First-principles data

amorphous SiO2 surface bearing 4.1 OH groups per nm², tetrakis(dimethylamido)hafnium adsorbed on a full inhibitor layer of 2,2,6,6-tetramethyl-3,5-heptanedione (enol) (bound by Hthd + OH* → C11H19O2* + H2O; 1.4 per nm²), 1.45 nm² cell by optB88-vdW//r2SCAN+rVV10 (remark: not checked against measurements; one patch of a glass that a learned potential made; the reference layer relaxed to a lower form; the slab has a lower form) => non-dissociative adsorption energy (negative if bound) -1.16 eV
a-Si3N4 with an areal density of 4.3 per nm² for NH2 and 4.3 per nm² for NH, tricarbonyl(cycloheptatriene)molybdenum adsorbed on a full inhibitor layer of acetic acid (bound by AcOH + NH2* → C2H3O2* + NH3; 4.3 per nm²), 1.16 nm² cell by HSE06-D3(BJ)//r2SCAN+rVV10 (remark: not checked against measurements; one patch of a glass that a learned potential made; the slab has a lower form) => non-dissociative adsorption energy (negative if bound) -0.88 eV